Simulation summary

- an In dangling bond (backed by two P and one O) with added F near the interface of HfO2 on In-terminated InP(001), 1.0 Å into the InP from interface 2, the lower cation-terminated (001) face of InP against HfO2: HSE06 (remark: one site in one model) net spin polarization N↑ − N↓ in charge state 0 0.00 Bohr magnetons, shortest interatomic distance from the F atom to a bonded neighbour, In, charge state 0 2.159 Å, q_IAO(F), charge state 0 -0.60 e